harmonic transition-state theory on optB88-vdW//rev-vdW-DF2 predicts that (CH3)3CNH2* → (CH3)3CNH* + H* on EtCp-precovered Mo(110) (2.3 EtCp/nm²) (periodic surface cell of 1.75 square nanometres) (remark: the same calculation in rev-vdW-DF2 missed its lab check on clean surfaces' barriers; any barrier to entering the layer is left out; may be too fast, as any rise to the separated fragments isn't counted) has a log10 of the reaction probability per collision from the gas (300 °C, if the layer doesn't block it) of -3.0.